Computed values

[DFT (r2SCAN)] Rh2B (001) surface in Pnnm, 4.7 Å film: workfunction = 5.07 eV
[MACE-MPA-0 (machine-learned potential)] ZrSnS2Se2 in Cc, point defect Sb_{Sn}, 1 in 4: substitutional energy = 0.49 eV
[DFT (PBEsol)] ordered Ga0.25Al0.75N in P2_1, point defect In_{Ga}, 1 in 4: substitutional energy = 1.54 eV
[DFT (r2SCAN)] NaRhSe2 (11-20) surface in R-3m, 9.4 Å film: ionization potential = 4.41 eV
[DFT (PBEsol)] Sc4Rh2CoZn in R-3m, point defect Ir_{Rh}, 1 in 8: average DOS within approximately ±0.4 eV of the Fermi level = 0.539 states/eV per atom
[hybrid DFT (HSE06)] NaHgPbSb in F-43m, point defect Se_{Sb}, 1 in 8: substitutional energy = -0.59 eV
[rVV10] plumboselite (Pb3SeO5), point defect Sb_{Se}, 1 in 4: substitutional energy = 0.17 eV
[PBEsol0] LiAl4InS4Se4 in P-42m: computed band gap = 3.50 eV